Calculated properties

crystal	space group	case	method	remark	result
TiNbZn2	P4/mmm	-1% uniaxial strain along [100]	SCAN	-	density of states within about 0.2 eV of the Fermi level 0.606 states/eV per atom; mean Fermi velocity 4.274 10⁵ m/s
Ga2Sc2BN5	Imm2, orthorhombic	in the Ga2Al2BN5 lattice	DFT (r2SCAN)	-	lowest optical phonon at the zone centre (negative if imaginary) -144.7 cm⁻¹
TiMoN	Imma	-	HSEsol	-	volume 12 Å³ per atom
AlLa	Pm-3m	-	DFT (r2SCAN)	-	bulk modulus 51 GPa
MgNbI4	R-3m, rhombohedral	-	PBEsol+SOC	-	calculated band gap 0.0 eV
Ca3BiBrCl2	P4/mmm, tetragonal	-	GAM	without LO-TO splitting	highest zone-center phonon frequency 225 cm⁻¹
CuZn2GaTe4	I-42m, tetragonal	ε_biax = +1.6% in the (100) plane, all other strains zero	DFT (r2SCAN)	-	calculated smallest direct gap 0.976 eV
MnInAl	Pmmm	-	PET-OMat-S (machine-learned potential)	-	formation energy 0.0 eV per atom
Hf2Zr3NbN6	P-62m, hexagonal	-	SCAN	-	formation energy -1.8 eV per atom
PtNi2Ga	P4/mmm	-	hybrid DFT (HSE06)	-	volume 13 Å³ per atom
Pt3Rh	P63/mmc, hexagonal	-	AM05	-	density of states within about 0.2 eV of the Fermi level 1.955 states/eV per atom
MgZnGeS4	I-4, tetragonal	-2.4% axial strain in the [110] direction	DFT (r2SCAN)	-	calculated band gap 2.8 eV